First-principles data

- alpha-gallium sesquioxide, P at the O position, q = +5, P relaxed off-site to a vacancy–interstitial-like geometry, no electron–phonon scattering, defect density 1e20 cm⁻³: HSE06 (partly with r²SCAN force constants) + T-matrix and Boltzmann transport (remark: the same calculation in r2SCAN missed its lab check on dopants that give free carriers; the defect's scattering is probably a little low) mean defect-induced phonon scattering rate at 1.5 THz 30 ns⁻¹, mean defect-induced phonon scattering rate at 2 THz 130 ns⁻¹, mean defect-induced phonon scattering rate at 3 THz 390 ns⁻¹, mean defect-induced phonon scattering rate at 4 THz 260 ns⁻¹, mean defect-induced phonon scattering rate at 6 THz 260 ns⁻¹, mean defect-induced phonon scattering rate at 8 THz 280 ns⁻¹